Calculated properties

Calculations on ordoñezite (zinc antimonate) with r2SCAN+rVV10 yield a total magnetic moment per atom of 0.00 μ_B/atom.
Calculations on Ga2Ge2O7 [P21/c] with r2SCAN+rVV10 yield a total magnetic moment per atom of 0.00 μ_B/atom.
With HSEsol, we obtain for BaMg15Cd8Te8Se16 [P1] a total magnetic moment per atom of 0.00 μ_B/atom.
Calculations on La6IrO12 [R-3] with DFT-r2SCAN yield a total magnetic moment per atom of 0.00 μ_B/atom.
Calculations on Sc3Te2Se [C2/m] with DFT-r2SCAN yield a total magnetic moment per atom of 0.00 μ_B/atom.
Calculations on ThCu4Au [F-43m] with DFT-PBEsol yield a total magnetic moment per atom of 0.00 μ_B/atom.
With DFT-r2SCAN, we obtain for D024 HfPd3 [P63/mmc] a total magnetic moment per atom of 0.00 μ_B/atom.
With DFT-r2SCAN, we obtain for La3B2N3 [P2/m] a total magnetic moment per atom of 0.00 μ_B/atom.
Calculations on CuVO4 [Imma] with r2SCAN+U+rVV10 yield a total magnetic moment per atom of 0.00 μ_B/atom.
Calculations on RbAu3Se2 [P-3m1] with r2SCANh yield a total magnetic moment per atom of 0.00 μ_B/atom.
Calculations on K2Mg2Si2O7 [P-31m] with DFT-r2SCAN yield a total magnetic moment per atom of 0.00 μ_B/atom.
Calculations on antifluorite Li2Se [Fm-3m] with r2SCAN+rVV10 yield a total magnetic moment per atom of 0.00 μ_B/atom.
With DFT-r2SCAN, we obtain for Nb3Ge2 [P63/mcm] a total magnetic moment per atom of 0.00 μ_B/atom.
Calculations on MgCdSi2As4 [I-4] with DFT-r2SCAN yield a total magnetic moment per atom of 0.00 μ_B/atom.
Calculations on CaPd2AsP [I4/mmm] with DFT-r2SCAN yield a total magnetic moment per atom of 0.00 μ_B/atom.
Calculations on Y4CuTe3 [Cmmm] with r2SCAN+rVV10 yield a total magnetic moment per atom of 0.00 μ_B/atom.